First-principles data

Crystal & Space group & Case & Method & Ionization potential (IP) [eV] \\
\hline
RbMgMnCl6 & C2, #5 & (100) surface, t_film = 9.8 Å & HSEsol & 7.94 \\
La2ZnVO6 & R-3 & (11-20) surface, 5.6 Å film & PBEsol & 3.27 \\